{"compound": "orthorhombic VNi5", "space_group": "Cmmm", "method": "DFT (PBEsol)", "elastic Debye temperature [K]": 522.1}
{"compound": "triclinic GaPSSe3", "space_group": "P1", "method": "GLLB-SC", "mean electron mass [electron masses]": 0.81}
{"compound": "monoclinic MgCu2SnSSe3", "space_group": "Cm", "method": "PET-OMat-S (machine-learned potential)", "bulk modulus [GPa]": 55}
{"compound": "monoclinic CaMg3Se4", "space_group": "Cm", "system": "P = 3 GPa", "method": "hybrid DFT (HSE06)", "calculated band gap [eV]": 2.8}
{"compound": "orthorhombic Y2Co2Cu", "space_group": "Immm", "method": "hybrid DFT (HSE06)", "remark": "doubtful: the cell isn't fully relaxed", "calculated band gap [eV]": 0.0}
{"compound": "monoclinic AlBN2", "space_group": "Cm", "system": "(100)-plane biaxial strain: -0.5%", "method": "rev-vdW-DF2", "volume [Å³ per atom]": 9}
{"compound": "orthorhombic Au5Ag", "space_group": "Cmmm", "method": "DFT (r2SCAN)", "calculated band gap [eV]": 0.0}
{"compound": "tetragonal InAl4P3As2", "space_group": "I-4m2", "method": "DFT (LDA)", "remark": "without LO-TO splitting", "top optical phonon [cm⁻¹]": 449}
{"compound": "TaNbRu3", "space_group": "Cmcm", "method": "PET-OMat-S (machine-learned potential)", "energy of formation [eV per atom]": -0.2}
{"compound": "monoclinic Al4N2PSb", "space_group": "Pm", "system": "uniaxially strained by +0.5% along [001]", "method": "DFT (PBEsol)", "lattice constant a [Å]": 5.801, "lattice constant b [Å]": 3.516, "lattice constant c [Å]": 6.332, "density [g/cm³]": 3.712, "mean distance to the nearest neighbour [Å]": 2.065, "shortest distance from Sb to its first shell of neighbours [Å]": 2.582}
{"compound": "tetragonal Ti3RhCo2", "space_group": "P4/mmm", "method": "PBEsol+SOC", "net moment [μB per atom]": 0.2}
{"compound": "orthorhombic La2Ni8SiGe", "space_group": "Immm", "method": "DFT (r2SCAN)", "remark": "without LO-TO splitting", "top optical phonon [cm⁻¹]": 346}
{"compound": "rhombohedral Hg5Se4Te", "space_group": "R3m", "method": "DFT (PBEsol)", "remark": "without LO-TO splitting", "top optical phonon [cm⁻¹]": 173}
{"compound": "Ca2Hf3O8", "space_group": "C2/m", "system": "+0.75% shear strain between [100] and [010]", "method": "DFT (r2SCAN)", "static permittivity": 15}
{"compound": "Ti3Ir2NiSi3", "space_group": "P-62m", "method": "MACE-MPA-0 (machine-learned potential)", "energy of formation [eV per atom]": -0.8}
{"compound": "orthorhombic PbMg4Se5", "space_group": "Imm2", "method": "PET-OMat-S+D3(BJ) (machine-learned potential)", "remark": "without LO-TO splitting", "top optical phonon [cm⁻¹]": 311}
{"compound": "ZnAgGaTe3", "space_group": "Cm", "method": "PET-MAD-S 1.6 (machine-learned potential)", "remark": "without LO-TO splitting", "top optical phonon [cm⁻¹]": 206}
{"compound": "Zr3Pt2RuZn3", "space_group": "P-62m", "method": "PET-OMAD-S (machine-learned potential)", "volume [Å³ per atom]": 17}
{"compound": "monoclinic NbOCl2Br", "space_group": "C2/m", "method": "GW (G₀W₀@r2SCAN)", "calculated smallest direct gap [eV]": 4.088}
{"compound": "hexagonal MoTaSe4", "space_group": "P-6m2", "method": "SevenNet-l3i5 (machine-learned potential)", "remark": "doubtful: it includes the strain energy of another functional's geometry", "energy of formation [eV per atom]": -0.7}
{"compound": "cubic V8N", "space_group": "Fm-3m", "method": "DFT (PBEsol)", "lowest optical phonon at the zone centre (negative if imaginary) [cm⁻¹]": -98.10}
{"compound": "tetragonal Mg2WAu3", "space_group": "P4/mmm", "method": "DFT (PBEsol)", "energy of formation [eV per atom]": -0.2}
{"compound": "Cd2SnSe2S2", "space_group": "Fmm2", "method": "DFT (r2SCAN)", "hole mass (harmonic mean over directions) [m_e]": 0.475, "highest zone-centre vibration of the computed cell [cm⁻¹]": 337.4, "energy of mixing from Cd2SnSe4 and Cd2SnS4 in the I-42m structure [meV/atom]": 1.014}
{"compound": "tetragonal NaInGeO4", "space_group": "I-4", "method": "DFT (r2SCAN)", "bulk modulus [GPa]": 49}
{"compound": "1T-MnSe2", "space_group": "P-3m1", "system": "+0.75% biaxial strain in the (0001) plane", "method": "r2SCAN+rVV10+SOC", "density of states within about 0.2 eV of the Fermi level [states/eV per atom]": 0.280, "largest spin moment on one atom [μB]": 3.460, "largest orbital moment on one atom, in size [μB]": 0.024, "observed": "unstrained MnSe2 (cubic, Pa-3): ordered moment 5 μB (for Mn, 4.2 K)"}
{"compound": "tetragonal LiCu2BiS4", "space_group": "I-42m", "system": "+1.5% (001) biaxial strain, out-of-plane dimension fixed", "method": "hybrid DFT (HSE06)", "remark": "doubtful", "calculated band gap [eV]": 0.3}
{"compound": "orthorhombic Pt3Zn", "space_group": "Cmmm", "method": "rev-vdW-DF2", "calculated band gap [eV]": 0.0}
{"compound": "tetragonal NbPd2Zn3", "space_group": "P4mm", "method": "LDA (VWN)", "calculated band gap [eV]": 0.0}
{"compound": "NaCd2InSeS3", "space_group": "Cm", "method": "DFT (r2SCAN)", "mean electron mass [electron masses]": 0.20}
{"compound": "tetragonal ZrAgGa2", "space_group": "P4/mmm", "method": "rev-vdW-DF2", "volume [Å³ per atom]": 18}
{"compound": "tetragonal Au3Li", "space_group": "P4/mmm", "system": "fixed Au3Zn cell", "method": "BEEF-vdW", "remark": "doubtful", "mean Fermi velocity [10⁵ m/s]": 9.423}
{"compound": "Hg3Zn2Te5", "space_group": "I-4m2", "system": "-1.2% uniaxial strain along [001]", "method": "DFT (r2SCAN)", "volume [Å³ per atom]": 32}